DFT results

With BEEF-vdW, we obtain for ordered In3Se3.5S0.5 in R3m (well-separated dopants) a D(E) averaged from about 0.4 eV below to about 0.4 eV above EF of 0.183 states/eV per atom.